{"compound": "hexagonal LuMn₆Sn₆", "space_group": "P6/mmm", "method": "r2SCAN", "states at the Fermi level [per eV per atom]": 0.51}